DFT results

We ran r²SCAN on TiNb2Ir5 (space group Pbam) and found that its occupation n_3d per Ti atom is 2.8, its centre of gravity of the occupied Ti 3d states with respect to the Fermi energy is -2.52 eV, its occupation n_4d per Nb atom is 4.1, its centre of gravity of the occupied Nb 4d states with respect to the Fermi energy is -3.68 eV, its occupation n_5d per Ir atom is 7.9 and its centre of gravity of the occupied Ir 5d states with respect to the Fermi energy is -3.63 eV. When BaFe2Al3 (space group Cmcm) is calculated with r²SCAN, the occupation n_5p per Ba atom is 5.9, the centre of gravity of the occupied Ba 5p states with respect to the Fermi energy is -13.77 eV, the occupation n_3d per Fe atom is 6.8, the centre of gravity of the occupied Fe 3d states with respect to the Fermi energy is -2.56 eV, the occupation n_3p per Al atom is 2.6 and the centre of gravity of the occupied Al 3p states with respect to the Fermi energy is -2.79 eV. When Mo2NCl8 (space group P2/c) is calculated with r2SCAN+U+rVV10, the occupation n_4d per Mo atom is 3.9, the band center ε_4d − E_VBM of occupied Mo states is -3.80 eV, the occupation n_2p per N atom is 3.5, the band center ε_2p − E_VBM of occupied N states is -3.34 eV, the occupation n_3p per Cl atom is 5.3 and the band center ε_3p − E_VBM of occupied Cl states is -2.33 eV. When Sc4MgHf (space group P4/mmm) is calculated with r²SCAN, the occupation n_3d per Sc atom is 1.9, the centre of gravity of the occupied Sc 3d states with respect to the Fermi energy is -0.94 eV, the occupation n_5d per Hf atom is 3.2 and the centre of gravity of the occupied Hf 5d states with respect to the Fermi energy is -1.12 eV. We ran r²SCAN on La6CoRh (space group R-3) and found that its occupation n_4d per Rh atom is 8.3 and its centre of gravity of the occupied Rh 4d states with respect to the Fermi energy is -3.04 eV. When Ca2GeTe3 (space group Immm) is calculated with r2SCAN+rVV10, the occupation n_4s per Ge atom is 1.9, the band center ε_4s − E_VBM of occupied Ge states is -6.70 eV, the occupation n_4p per Ge atom is 2.0, the occupation n_5s per Te atom is 1.8, the band center ε_5s − E_VBM of occupied Te states is -10.32 eV and the occupation n_5p per Te atom is 5.0. When La3Au4Ge4 (space group Immm) is calculated with r²SCAN, the occupation n_5d per La atom is 2.1, the centre of gravity of the occupied La 5d states with respect to the Fermi energy is -2.46 eV, the occupation n_4f per La atom is 0.2, the centre of gravity of the occupied La 4f states with respect to the Fermi energy is -1.94 eV, the occupation n_5d per Au atom is 9.5 and the centre of gravity of the occupied Au 5d states with respect to the Fermi energy is -5.12 eV. When Sc12Fe6Ga (space group Im-3) is calculated with r²SCAN, the occupation n_4p per Ga atom is 3.0 and the centre of gravity of the occupied Ga 4p states with respect to the Fermi energy is -1.75 eV. We ran r2SCAN+rVV10 on C10H9N3OS (space group P-1) and found that its occupation n_2p per N atom is 3.6, its band center ε_2p − E_VBM of occupied N states is -6.20 eV, its occupation n_3p per S atom is 4.4 and its band center ε_3p − E_VBM of occupied S states is -1.18 eV. When Na3FeO4 (space group P2/c) is calculated with r2SCAN+U, the occupation n_3d per Fe atom is 5.6, the band center ε_3d − E_VBM of occupied Fe states is -4.99 eV, the occupation n_2p per O atom is 5.0 and the band center ε_2p − E_VBM of occupied O states is -1.83 eV. We ran r²SCAN on La2O2(SO4) (space group I-42m) and found that its occupation n_5d per La atom is 1.1, its band center ε_5d − E_VBM of occupied La states is -1.86 eV, its occupation n_4f per La atom is 0.2, its band center ε_4f − E_VBM of occupied La states is -0.93 eV, its occupation n_3p per S atom is 1.2 and its band center ε_3p − E_VBM of occupied S states is -6.27 eV. We ran r2SCAN+U on MgRhPuO6 (space group P-31c) and found that its occupation n_4d per Rh atom is 7.1, its band center ε_4d − E_VBM of occupied Rh states is -2.88 eV, its occupation n_6d per Pu atom is 1.6, its band center ε_6d − E_VBM of occupied Pu states is -4.72 eV, its occupation n_5f per Pu atom is 4.7 and its band center ε_5f − E_VBM of occupied Pu states is -2.56 eV. We ran r²SCAN on SrPd4Bi2 (space group P4_2/mnm) and found that its occupation n_4d per Pd atom is 9.4, its centre of gravity of the occupied Pd 4d states with respect to the Fermi energy is -2.71 eV, its occupation n_6s per Bi atom is 1.7, its centre of gravity of the occupied Bi 6s states with respect to the Fermi energy is -11.39 eV, its occupation n_6p per Bi atom is 3.6 and its centre of gravity of the occupied Bi 6p states with respect to the Fermi energy is -3.19 eV. We ran r²SCAN on Hf2IrZn (space group P4/mmm) and found that its occupation n_5d per Hf atom is 3.2, its centre of gravity of the occupied Hf 5d states with respect to the Fermi energy is -2.91 eV, its occupation n_5d per Ir atom is 8.0, its centre of gravity of the occupied Ir 5d states with respect to the Fermi energy is -3.59 eV, its occupation n_3d per Zn atom is 9.9 and its centre of gravity of the occupied Zn 3d states with respect to the Fermi energy is -7.68 eV. When Pd8SbAs2 (space group C2/m) is calculated with r²SCAN, the occupation n_4d per Pd atom is 9.3, the centre of gravity of the occupied Pd 4d states with respect to the Fermi energy is -3.08 eV, the occupation n_5s per Sb atom is 1.5, the centre of gravity of the occupied Sb 5s states with respect to the Fermi energy is -10.46 eV, the occupation n_5p per Sb atom is 3.2 and the centre of gravity of the occupied Sb 5p states with respect to the Fermi energy is -4.47 eV. When LaPd4Ga6 (space group P-6m2) is calculated with r²SCAN, the occupation n_5d per La atom is 2.1, the centre of gravity of the occupied La 5d states with respect to the Fermi energy is -2.65 eV, the occupation n_4f per La atom is 0.2, the centre of gravity of the occupied La 4f states with respect to the Fermi energy is -1.93 eV, the occupation n_4d per Pd atom is 9.2 and the centre of gravity of the occupied Pd 4d states with respect to the Fermi energy is -3.65 eV.